First-principles data

We ran PBE+U on BaLaV$_2$O$_6$ (#123) and found that its volume is 13 Å³ per atom.